Al11Ni4 (P-1) / r²SCAN / mean atomic volume 14 A^3/atom
Sr2Ca2Bi2Cu3O10 (I4/mmm) / r2SCAN+U / mean atomic volume 14 A^3/atom
ordered RhGe0.5Si0.5 (P2_1/m) / r²SCAN / mean atomic volume 14 A^3/atom
ScHfRu (Amm2) / r²SCAN / mean atomic volume 19 A^3/atom
AgCl5ScTl (C2/c) / r2SCAN+rVV10 / mean atomic volume 26 A^3/atom
Cs3NpSn2Te6 (C2/m) / r2SCAN+rVV10 / mean atomic volume 40 A^3/atom
Au7Ca2Cu (P-4m2) / r²SCAN / mean atomic volume 21 A^3/atom
Ca2Mn2O7 (P-1) / r2SCAN+U / mean atomic volume 13 A^3/atom
BaGePt2Sb (P2_1/m) / r²SCAN / mean atomic volume 23 A^3/atom
BaPd3 (R-3m) / r²SCAN / mean atomic volume 20 A^3/atom
O13Pb4Sb3Tl (R3m) / r²SCAN / mean atomic volume 15 A^3/atom
Sr2GaAl7 (P-4m2) / r²SCAN / mean atomic volume 22 A^3/atom